Computed values

rVV10 gives a two-dimensional structure of monoclinic Sb2STe2 in Pm (1-layer slab) (remark: doubtful) an E_vac − E_CBM of 4.82 eV.

LDA gives a two-dimensional structure of monoclinic PoHgSe2 in C2/m (2-layer stack) an E_vac − E_CBM of 4.50 eV.